First-principles data

Formula, Symmetry, Theory, Remark, Highest Γ-point phonon frequency [cm^-1]
rhombohedral InBNAs, R3m, MACE-MPA-0 (machine-learned potential), without LO-TO splitting, 559